DFT results

KLiO (No. 129) | AK13 | electron effective mass: 1.09 m₀
Na₂HgS₂ (No. 139) | HSE06 | electron effective mass: 0.35 m₀
HRhS₂ (No. 31) | r2SCAN+D3(BJ) | electron effective mass: 0.34 m₀
Ag₂CuAsS₄ (No. 121) | r2SCAN | electron effective mass: 0.10 m₀
Na₃H₂At (No. 139) | PBEsol | electron effective mass: 0.45 m₀
Ag₃AlIn₂Te₆ (No. 5) | HSE06 | electron effective mass: 0.10 m₀
CsAg₃Se₂ (No. 164) | MGGAC | electron effective mass: 0.53 m₀
HgGeCl₆ (No. 148) | r2SCAN | electron effective mass: 0.43 m₀
ordered Mg₀.₅Hg₀.₅Te (No. 31) | LDA | electron effective mass: 0.05 m₀
Sr₂LaNbO₆ (No. 12) | PBEsol (remark: doubtful) | electron effective mass: 0.87 m₀
KAgSO4 (I-4) | PBEsol | electron effective mass: 0.61 m₀
ScIn₂AlN₄ (No. 10) | PBEsol | electron effective mass: 0.16 m₀
MgCd₂WN₄ (No. 121) | PBEsol | electron effective mass: 0.53 m₀
NbBiO5 (P4/n) | r2SCAN+rVV10 | electron effective mass: 0.49 m₀
Pb₄CdTe₅ (No. 71) | r2SCAN | electron effective mass: 0.17 m₀
CaMg₃Se₄ (No. 221) | r2SCAN | electron effective mass: 0.30 m₀